First-principles data

Calculations on a (001) slab of monoclinic Zr5NbC5 (zirconium niobium carbide) in C2/m (Zr-terminated, with ZrC beneath) with DFT-r2SCAN yield a workfunction of 2.7 eV. With DFT-HSE06, we obtain for magnesium incorporated on the copper sublattice in sulvanite-type copper tantalum telluride a (0/+) defect level above the top of the valence band of 1.25 eV and a (0/+) defect level below the bottom of the conduction band of 0.47 eV. Calculations on the (100) surface of SrMg2MnN4 in Pmn21 (ending in N over Mg) with DFT-r2SCAN yield a workfunction of 3.8 eV. Calculations on a substitutionally disordered alloy of RuxRh1−xAl (x = 0.233) in Pm-3m with DFT-r2SCAN yield an enthalpy of mixing of -48.6 meV per atom, an alloy interaction parameter of -0.543 eV per shared site, a density of 8.16 g/cc and an excess volume relative to Vegard's law of -0.3 %.